hybrid DFT (HSE06) run on YIrGa (001) surface in No. 62, d_slab = 15.4 Å finished: calculated energy gap = 0.0 eV
DSH run on CaGeO₃ perovskite in No. 62, Ca-site Pd (PdCa), 1 in every 8 substituted finished: calculated largest Eg near the Fermi energy = 5.003 eV, calculated energy separation between the highest filled and lowest empty states = 5.003 eV, total spin magnetic moment of the cell = 2 μ_B, maximum local spin moment = 1.508 μ_B
DFT (r2SCAN) run on t-ZrO₂, Zr-site Ga (GaZr), 1 in every 8 substituted finished: total spin magnetic moment of the cell = 1 μ_B, maximum local spin moment = 0.116 μ_B
DFT (LDA) run on ordered Ga₀.₂Al₀.₈As (100) surface in No. 119, d_slab = 6.0 Å (remark: doubtful: it includes the strain energy of another functional's geometry) finished: γ_surf = 1.0 J m⁻²
rVV10 run on ZrPtSSe3 in Pm, sheet, 1 layer (remark: doubtful) finished: EA = 5.0 eV
GAM run on Ti2VMo2 in R-3m, (0001) surface, 9.0 Å film (remark: doubtful: it includes the strain energy of another functional's geometry) finished: γ_surf = 2.9 J m⁻²
hybrid DFT (HSE06) run on Hf₆GeAs₂ in No. 157, Hf-site Zr (ZrHf) (12-fold site), 1 in every 18 substituted finished: electronic DOS in a window of about ±0.4 eV centered on the Fermi energy = 0.300 states/eV per atom
DFT-PBEsol run on YCu₃Al₂ in No. 191, neutral Y-on-Al antisite defect (YAl), 54 atoms per supercell finished: electronic DOS in a window of about ±0.4 eV centered on the Fermi energy = 0.449 states/eV per atom
DFT (r2SCAN) run on LuSn2 in Cmcm finished: volume = 25 Å³ per atom
HISS run on Ti₆GaC in No. 148 finished: electronic DOS in a window of about ±0.2 eV centered on the Fermi energy = 0.494 states/eV per atom
hybrid DFT (HSE06) run on Be₂SnGeP₄ (100) surface in No. 82, d_slab = 5.3 Å (remark: doubtful: the cells may differ in a second way, such as a distortion that only some of them made, so their differences needn't come from the stated change) finished: EA = 4.4 eV
r²SCAN+D3(BJ) run on ScBr₃ in No. 148, two-dimensional (2D) nanosheet, 2-layer finished: ionisation energy = 7.6 eV
DFT (r2SCAN) run on Ca₂Zn₇Al in No. 115 finished: electronic DOS in a window of about ±0.4 eV centered on the Fermi energy = 0.422 states/eV per atom
r²SCAN+SOC run on Pd₂Au₂AgCu₂ in No. 12 finished: enthalpy of formation = -0.1 eV/atom
hybrid DFT (HSE06) run on Hf₃Zr₃TiN₇ in No. 107, N-site C (CN) (site 5 of 7), 14.3% C doping finished: electronic DOS in a window of about ±0.4 eV centered on the Fermi energy = 0.274 states/eV per atom
hybrid DFT (HSE06) run on Ni₄Au₂Cu₂Ag in No. 8 finished: electronic DOS in a window of about ±0.4 eV centered on the Fermi energy = 0.255 states/eV per atom, spin polarisation near the Fermi level = -14.06 %, maximum local spin moment = 0.970 μ_B
HLE17 run on Sc₆Al₂N in No. 225, neutral vacant Sc site (VSc), 36 atoms per supercell finished: electronic DOS in a window of about ±0.4 eV centered on the Fermi energy = 0.895 states/eV per atom
DFT (r2SCAN) run on In₂Ga₃Al₂Sb₇ in No. 44, neutral vacant Ga site (VGa) (site 1 of 3), 28 atoms per supercell finished: calculated energy separation between the highest filled and lowest empty states = 0.000 eV
HSE12s run on CoPt₂Ni₃ (101̄0) surface in No. 164, d_slab = 6.8 Å (remark: doubtful: the run may have ended in a false, metastable or unconverged electronic or spin state) finished: magnetic moment = 1.0 μB per atom
r²SCAN+D3(BJ)-ATM run on YPd₂Si in No. 194 finished: volume = 18 Å³ per atom
hybrid DFT (HSE06) run on TiHf₂C₂N in No. 156, neutral C-on-N antisite defect (CN), 24 atoms per supercell finished: electronic DOS in a window of about ±0.4 eV centered on the Fermi energy = 0.150 states/eV per atom
r²SCAN+rVV10 run on Fe2CoAl4 in I4/mmm, neutral Fe vacancy, 28-atom cell, from the pure elements (remark: doubtful: it includes the strain energy of another functional's geometry) finished: formation energy = 0.3 eV
optB88-vdW run on SrPdAu₄ in No. 187, neutral vacant Au site (VAu) (6-fold site), 36-atom simulation cell, with respect to the elemental phases (remark: doubtful: it includes the strain energy of another functional's geometry) finished: formation energy = 0.5 eV
DFT (r2SCAN) run on HfAg₄Au₄ in No. 8 finished: calculated energy gap = 0.0 eV